DFT results

1. reaction Mo(CH2CHCH2)Cp(CO)2* → Mo(CH2CHCH2)Cp(CO)* + CO* on Mo(110) precovered with 11.4 O per nm², slab area 1.75 × 10⁻¹⁴ cm² per cell: harmonic transition-state theory on optB88-vdW//rev-vdW-DF2 (remark: the same calculation in rev-vdW-DF2 missed its lab check on clean surfaces' barriers; the layer has a lower arrangement that the search missed; the layer rearranges into a higher form than its reference, and a lower one may exist; only an estimate, as no saddle converged; may be too fast, as any rise to the separated fragments isn't counted) log10 of the reaction probability per collision from the gas (300 °C, if the layer doesn't block it) -7.9
2. reaction Ir(EtCp)(chd)* → Ir(EtCp)* + chd* on Ir(111) precovered with 5.6 NH per nm², 1.61 nm² cell, chd: 1,3-cyclohexadiene: harmonic transition-state theory on optB88-vdW//rev-vdW-DF2 (remark: the same calculation in rev-vdW-DF2 missed its lab check on clean surfaces' barriers; the surface itself rearranges; counts from the reactant's rearranged layer; the top may be too high, as its layer is in a higher form than the reactant's; the search may have missed a lower arrangement of the layer; DFT didn't follow the whole path; may be too fast, as any rise to the separated fragments isn't counted) log10 of the reaction probability per collision from the gas (300 °C, if the layer doesn't block it) -13.3
3. chd* → cyclo[CH₂CHCHCHCHCH]* + H* on the (0001) facet of Ru precovered with 11.8 F per square nanometre, 1.02 nm² cell, chd: 1,3-cyclohexadiene: harmonic transition-state theory on r2SCAN+rVV10//rev-vdW-DF2 (remark: the same calculation in rev-vdW-DF2 missed its lab check on clean surfaces' barriers; the barrier may be too low, as DFT didn't follow the whole path; any barrier to entering the layer is left out; may be too fast, as any rise to the separated fragments isn't counted) log10 of the reaction probability per collision from the gas (300 °C, if the layer doesn't block it) 0.0
4. reaction Rh(EtCp)(cod)* → Rh(cod)* + (EtCp)* on Rh(111) precovered with 5.7 NH per nm², 1.57 nm² cell, cod: 1,5-cyclooctadiene: harmonic transition-state theory on optB88-vdW//rev-vdW-DF2 (remark: the same calculation in rev-vdW-DF2 missed its lab check on clean surfaces' barriers; any barrier to entering the layer is left out; the saddle is mainly another motion than the bond's breaking; may be too fast, as any rise to the separated fragments isn't counted) log10 of the reaction probability per collision from the gas (300 °C, if the layer doesn't block it) -5.2